We ran r2SCAN+rVV10 on a lone Si atom on free-standing monolayer h-BN with a four-atom defect hole consisting of one B site and its three neighbouring sites (at the transition state for permeation) (remark: bonds of the sheet break open) and found that its net spin magnetisation is 0.00 Bohr magnetons. We ran HSE06 on a lithium atom occupying a zinc lattice site adjacent to a gallium atom occupying a zinc lattice site in zincite (OZn) (ground-state configuration in each charge state) (remark: not checked against measurements) and found that its ΔEf (q = 0) at a hydrostatic volume change ΔV/V0 = -1.5% is -56 meV, its ΔEf (q = 0) at a hydrostatic volume change ΔV/V0 = +1.5% is 46 meV, its strain-induced shift in formation energy under -2% in-plane biaxial strain on (001), charge state q = 0 is -82 meV, its strain-induced shift in formation energy under +2% in-plane biaxial strain on (001), charge state q = 0 is 63 meV, its formation enthalpy change of the defect in charge state 0 with uniaxial loading along [100] to -1% strain, preferred orientation is -11 meV and its formation enthalpy change of the defect in charge state 0 with uniaxial loading along [100] to +1% strain, preferred orientation is 10 meV. We ran TASK on interstitial O near the interface of orthorhombic Hf0.5Zr0.5O2(100) on amorphous Al2O3 (4.4 Å into the amorphous Al2O3 from interface 1, bonded to 3 Al at charge 0, bonded to 3 Al at charge -2) (remark: one site in one model; a metastable level in HSE06; not converged with the cell's size; a charge may be bound only by the small cell; its depth differs with its charge; the same calculation in HSE06 missed its lab check) and found that its CTL (-1/-2) relative to the o-Hf0.5Zr0.5O2 VBM is 1.55 eV. When an ordered monolayer of the phosphonic acid C12H27O3P (R-PO(OH)2 → RPO3H* + ½ H2, R = dodecyl) on bare Pt(111) (3.75 molecules per nm², 1 per cell) is calculated with optB88-vdW on rev-vdW-DF2 geometries (remark: not checked against measurements), the monolayer formation energy per molecule from the uncoated substrate and the vapor (negative values favorable) is -2.28 eV. When the Ni_Cu-H_i pair in Cu (space group Fm-3m) (108-atom host supercell) is calculated with PBEsol on rescaled r2SCAN geometries (remark: not checked against measurements; only an order of magnitude, with no vibrational entropy), the base-10 logarithm of the mass-action constant for pair formation at 100 °C (dilute solution, concentrations per host atom) is 3.2 and the base-10 logarithm of the mass-action constant for pair formation at 400 °C (dilute solution, concentrations per host atom) is 2.2. We ran HSE06 on a phosphorus atom occupying a nitrogen lattice site adjacent to an iron atom occupying a gallium lattice site in wurtzite GaN (ground-state configuration in each charge state) (remark: not checked against measurements) and found that its min eig(Pij), elastic dipole tensor, q = +1, EF − E_VBM = 0 (positive for expansion) is 8.3 eV, its median eigenvalue of Pij for q = +1 and EF = Ev (positive = lattice expansion) is 20.5 eV and its elastic dipole tensor, max. principal value (q = +1, EF at VBM, > 0 for expansion) is 20.5 eV. We ran HSE06 + one-dimensional multiphonon theory on a nitrogen atom occupying an oxygen lattice site in cuprite (Cu2O) (spin magnetic moments of 2 and 1 μB in charge states +1 and 0, respectively) (remark: such values missed their lab check badly, and real capture can be far faster) and found that its direct nonradiative multiphonon hole capture cross section at T = 300 K, initial charge state 0 is 1.4e-15 cm², its direct nonradiative multiphonon hole capture cross section at T = 150 K, initial charge state 0 is 2.4e-15 cm², its direct nonradiative multiphonon hole capture cross section at T = 450 K, initial charge state 0 is 1.1e-15 cm², its hole trapping coefficient at 300 K via direct multiphonon emission, trap charge state 0 prior to capture is 1.2e-08 cm³/s and its Ea of the hole-capture cross-section σp(T) around 300 K (initial charge state q = 0) is -0.02 eV. We ran PW6B95-D3(BJ)//ωB97X-D3(BJ) on Ir(Me-amd)(CO)2 + HCl → IrCl(CO)2 + HMe-amd (gas phase) (HMe-amd: N,N'-dimethylacetamidine, Me-amd: N,N'-dimethylacetamidinate) (remark: the same calculation in ωB97M-V missed its lab check on transition metals' reaction enthalpies) and found that its enthalpy change from reactants to products at 298 K is 63.5 kJ mol⁻¹.